* monoclinic ScGa2AlO6 (space group Cm, #8), (100) biaxial strain, ε = -1.5%: LAK calculated bandgap 3.67 eV
* tetragonal TiMoN (space group I41md, #109), uniaxial [100] strain of -1.2%: PBE density of states N(E) averaged over approximately EF ± 0.2 eV 0.829 states/eV per atom, total energy per atom referenced to zero strain 1.319 meV per atom, uniaxial normal stress (compression negative) -2.565 GPa
* GaAl3N4 (space group P-4m2), at 5 GPa: MACE-MPA-0+D3(BJ) (machine-learned potential) volume 10.4 A^3/atom
* trigonal HfPdTe4 (space group P-3m1, #164): rev-vdW-DF2 volume 27.6 A^3/atom
* rhombohedral ordered Ga0.5Al0.5As0.5Sb0.5 (space group R3m, #160): PET-OMAD-S (machine-learned potential) volume 25.9 A^3/atom
* molybdenum diselenide (MoSe2), 2D form: r²SCAN average in-plane Young's modulus Y2D 110.7 N/m
* rhombohedral ordered RuGe0.25Si0.75 (space group R3, #146), biaxially strained by +3.6% in the (11-20) plane, cell otherwise fixed: PBEsol minimum optical phonon frequency ω_min at the Γ point (imaginary modes negative) 135.0 cm⁻¹
* ScTeCl, sheet, +2% uniaxial strain along a shortest lattice vector, other dimensions held: r²SCAN CBM depth below vacuum 4.89 eV
* NiAs-type CrTe (space group P63/mmc), +2% uniaxial strain along [11-20], other dimensions held: r²SCAN density of states N(E) averaged over approximately EF ± 0.2 eV 0.365 states/eV per atom, average electron speed at the Fermi level 4.158 10⁵ m/s, spin polarization near the Fermi level 99.98 %, maximum site-projected spin moment 3.867 Bohr magnetons, total energy per atom referenced to zero strain 2.533 meV per atom, uniaxial normal stress (compression negative) 1.685 GPa [lab value: unstrained CrTe (NiAs type, P63/mmc): ordered moment = 2.45 μB (for Cr)]
* BiInSe3, 2D form: HSE06 (remark: doubtful) CBM depth below vacuum 4.33 eV
* ordered GeS0.25Se0.25Te0.5, 2D form, +1% equibiaxial in-plane strain: rev-vdW-DF2 directionally averaged hole effective mass (harmonic mean) 0.205 m_e, total energy per atom referenced to zero strain 1.352 meV per atom, average in-plane stress σ2D (+ tensile, − compressive) 1.119 N/m
* cubic titanium dioxide (TiO2) (space group Fd-3m, #227), biaxially strained by -2.25% in the (110) plane, cell otherwise fixed: PBE calculated bandgap 3.36 eV [lab value: unstrained TiO2 (phase not stated): band gap = 3.0 eV (bulk)]
* orthorhombic Ti2CoAl3 (space group Pmm2, #25): LDA calculated bandgap 0.00 eV
* rhombohedral NiFe (space group R-3m, #166): PBE a-axis lattice constant 2.512 Å, lattice parameter c 12.40 Å, crystal density 8.416 g cm⁻³, average nearest-neighbor distance 2.512 Å, minimum distance from Ni to any other atom 2.512 Å [lab value: NiFe (tetrataenite, P4/mmm): density = 8.275 g/cm³ (calculated from cell)]
* cubic ordered BaZr0.5Ti0.5O3 (space group Fm-3m, #225), (001) biaxial strain, ε = +1%: rigid-ion Morse (force field) total energy per atom referenced to zero strain 2.235 meV per atom, average in-plane normal stress (+ tensile, − compressive) 2.562 GPa
* L11 PtCu (space group R-3m), -1% uniaxial strain along [0001]: PBE density of states N(E) averaged over approximately EF ± 0.2 eV 0.444 states/eV per atom, average electron speed at the Fermi level 7.110 10⁵ m/s, total energy per atom referenced to zero strain 1.237 meV per atom, uniaxial normal stress (compression negative) -2.374 GPa